DFT results

polar orthorhombic HfO2 (space group Pca2_1), vacancy-F pair (V(O)–F(O)), charge 0, spin 1/2, on the O site with 3 Hf at a mean 2.10 Å and the O site with 4 Hf at a mean 2.18 Å, about C1 symmetry, nucleus: Hf with 6 O at 2.09 to 2.23 Å, 3.33 Å from the atom with the most spin by hybrid DFT (HSE06) (remark: hardly checked against measurements for such a metal; the electron may be partly the host's own; the orbital term is left out, and may be large; the isotropic part lacks core polarization) => isotropic ¹⁷⁷Hf hyperfine coupling a -19.9 MHz, axial ¹⁷⁷Hf hyperfine coupling b (A∥ = a + 2b) 4.75 MHz
HfZrO4 (space group Pc), F on O's site next to Ti on Hf's site, polar orthorhombic phase, Hf and Zr in alternate (001) planes, charge +2, spin 1/2, on the O site with 1 Hf and 2 Zr at a mean 2.11 Å, about C1 symmetry, nucleus: Hf with 7 O at 2.11 to 2.22 Å, 2.16 Å from the atom with the most spin by DD-PBE0 on HSE06 geometries (remark: hardly checked against measurements for such a metal; the isotropic part lacks core polarization) => isotropic ¹⁷⁷Hf hyperfine coupling a -14.4 MHz, axial ¹⁷⁷Hf hyperfine coupling b (A∥ = a + 2b) -0.48 MHz